DFT results

Formula	System	Theory	Remark	Atoms-in-molecules (AIM) charge on Cl in the ground state [e]	Atoms-in-molecules (AIM) charge on Cl with the core vacancy present and its charge counted [e]	Adsorbate's uptake of Bader electrons in response to core ionisation (overstates the charge transfer)
β-Ga$_{2}$O$_{3}$(010) fluorinated with 2.9 terminal F and 8.7 bridging F per nm²	Cl atom (bonded to 2 Ga of the surface) of reacted SiMe3Cl (split into C3H9Si (on F) and Cl (on Ga)), adsorbate coverage of 0.73 per nm²	r²SCAN on r²SCAN+rVV10 geometries	the surface is metastable, as it has a lower form; other products may be lower	-0.53	0.11	0.34